We ran r2SCAN+rVV10 on W replacing Cr in scheelite-type strontium chromate (1/4 substitution) and found that its substitution energy is -1.89 eV.
We ran HSE on the HgAuS(001) surface in C2/m (film 19.4 angstroms in thickness) and found that its calculated electronic band gap is 0.00 eV.
We ran GGA-PBEsol on Bi replacing Sn (site 1 of 2) in Sn$_{6}$Ru$_{4}$Ca in I$\bar{4}$2m (1/18 substitution) and found that its N(E) within ~0.4 eV of E$_{F}$ is 0.621 states/eV per atom.
When LaBaS$_{2}$F in P4/nmm is calculated with PET-MAD-S 1.6 (machine-learned potential) (remark: without LO-TO splitting), the top zone-centre optical mode is 369 cm-1.
We ran optB88-vdW on mitrofanovite Pt$_{3}$Te$_{4}$ and found that its N(E) within ~0.4 eV of E$_{F}$ is 0.344 states/eV per atom.
When the Al$_{3}$In$_{2}$P$_{3}$As$_{2}$(100) surface in Imm2 (film 8.1 angstroms in thickness) is calculated with HSE, the CBM depth below vacuum is 3.94 eV.
When Ti replacing Sb in RhSbO$_{4}$ in P2$_{1}$/c (with 25% titanium) is calculated with GGA-PBEsol (remark: doubtful), the net spin magnetisation per cell is 0.141 μ_B and the maximum spin magnetic moment on a single atom is 0.044 μ_B.
When the CuNiSrSi(11$\bar{2}$0) surface in P$\bar{6}$m2 (film 10.1 angstroms in thickness) is calculated with GAM (remark: doubtful: it includes the strain energy of another functional's geometry), the surface energy σ is 1.08 J/m2.
We ran DFT-LDA on the CrInO$_{2}$(11$\bar{2}$0) surface in R$\bar{3}$m (film 4.5 angstroms in thickness) and found that its electron work function is 3.92 eV.
When NiCu$_{3}$O$_{4}$ in Fmmm is calculated with r²SCAN, the magnetization M is 0.35 μB per atom.
When AuNiTi$_{2}$ in P4mm is calculated with GGA-PBEsol, the formation energy is -0.40 eV/atom.
When NbTa$_{3}$N$_{4}$O$_{4}$ in C2 is calculated with r²SCAN, the volume per atom is 13.2 A^3/atom.
We ran r²SCAN on Cd2HgO3 in R-3m and found that its calculated electronic band gap is 0.43 eV.
When a neutral missing Mg atom (site 3 of 3) in ZnVMg$_{6}$O$_{8}$ in P4/mmm (relative to the pure elements, supercell of 32 atoms) is calculated with HSE, the formation energy E$_{f}$ is 3.00 eV.
We ran HSE on S replacing N (site 1 of 2) in Hf$_{5}$ScN$_{6}$ in C2/m (1/18 substitution) and found that its N(E) within ~0.4 eV of E$_{F}$ is 0.253 states/eV per atom.
We ran HSE on the SnNb$_{2}$(001) surface in I4/mmm (film 9.1 angstroms in thickness) (remark: doubtful: it includes the strain energy of another functional's geometry) and found that its surface energy σ is 3.27 J/m2.